Computed values

Pb7SiC4 (P3m1) / SCAN / ΔH_f: 0.84 eV atom⁻¹
Se1 Sn1 Ti1 (P4/nmm) / PET-OMAD-S (machine-learned potential) / ΔH_f: -0.58 eV atom⁻¹
Co2 Ir1 Ta1 (Amm2) / PBEsol / ΔH_f: -0.36 eV atom⁻¹
C7H4I2Se (P21/m) / r2SCAN+D3(BJ) / ΔH_f: 0.18 eV atom⁻¹
Cu3 Ni1 Ru2 W2 (Cm) / PBEsol / ΔH_f: 0.20 eV atom⁻¹
Co1 Cu3 Mn2 Pt2 (Amm2) / r2SCAN / ΔH_f: -0.25 eV atom⁻¹
Ba1 K2 Mn1 O8 V2 (P-3m1) / PBEsol / ΔH_f: -2.43 eV atom⁻¹
Ga5 Pt1 Ru4 (P4/mmm) / HSE06 / ΔH_f: -0.55 eV atom⁻¹